First-principles data

When rhombohedral CaReF6 in No. 148 (-1% equibiaxial strain in (11-20)) is calculated with HSE06, the calculated Eg is 4.04 eV.

We ran r2SCAN on C15 NbCr2 in No. 227 and found that its D(E) averaged from about 0.2 eV below to about 0.2 eV above EF is 0.996 states/eV per atom.

We ran HISS on Na3TaSe4 in I-42m and found that its cell volume per atom is 32.3 Å^3/atom.

We ran PBEsol on orthorhombic HfNbN2 in No. 25 and found that its bulk modulus B0 is 291 GPa.

When tetragonal Ta4Nb3W in No. 123 is calculated with r2SCAN, the E_f is -0.02 eV/atom.

We ran LDA on monoclinic ordered In0.5Al0.5S in No. 8 and found that its directionally averaged hole effective mass (harmonic mean) is 0.288 m₀, its G_VRH is 18.56 GPa, its VRH Young's modulus is 46.38 GPa, its isotropic Poisson ratio (VRH) is 0.249 and its isotropic aggregate VP is 3.826 km/s.

We ran HSE06+D3(BJ) on TaNbCS2 in C2/m and found that its E_f is -1.13 eV/atom.

We ran r2SCAN on FrPtF6 in R-3m (+2% biaxial strain in the (0001) plane) and found that its D(E) averaged from about 0.2 eV below to about 0.2 eV above EF is 1.722 states/eV per atom, its E(ε) − E(0) is 1.047 meV atom⁻¹ and its average of the two in-plane principal stresses (tension taken as positive) is 0.326 GPa.